Computed values

HSE06 hybrid DFT gives CoFrBr3 in P63/mmc a calculated widest band gap in the vicinity of the Fermi level of 2.679 eV, a calculated E_gap (HOMO-LUMO) of 2.679 eV and a largest atomic spin magnetic moment of 2.654 μB.
DFT (PBEsol) predicts that the Al3P2Sb (100) surface in Imm2 (12.1 Å thick film) has an IP of 5.4 eV.
r2SCAN+D3(BJ) predicts that a sheet of Sb3AsSe6 in P21/m (2 layers) has an EA of 4.5 eV.
r2SCAN meta-GGA gives a neutral Pt-site vacancy (site 2 of 3) in Pt4MgCa2Ge3 in C222 (30-atom supercell) a density of states N(E) averaged over approximately EF ± 0.4 eV of 0.438 states/eV per atom.